Simulation summary

According to HSE06, an Ag-on-Ga substitution (Ag_Ga) in zinc-blende AsGa (F-43m) (charge state -1, total spin 1/2, approximate point group C1) (remark: sensitive to the k-mesh) has an integrated spin density summed over all Ag sites of 0.14 electrons, an integrated spin density summed over all As sites of 0.76 electrons and an integrated spin density summed over all Ga sites of 0.10 electrons.
At the PBEsol on HSE06 geometries level, a pair made of a Zn-site vacancy and an Ag-on-Zn substitution (V_Zn–Ag_Zn) in B4 OZn (charge state -2, total spin 1/2, point group approx. Cs) shows an integrated spin density summed over all Ag sites of 0.34 electrons, an integrated spin density summed over all O sites of 0.57 electrons and an integrated spin density summed over all Zn sites of 0.09 electrons.